Computed values

With r²SCAN+U, we obtain for orthorhombic CaMnAlO4 in Pnma a volume per atom of 10.1 Å^3/atom.

With r2SCAN, we obtain for the orthorhombic Pt5Ga3(010) surface in Cmmm a surface energy γ of 1.37 J/m2.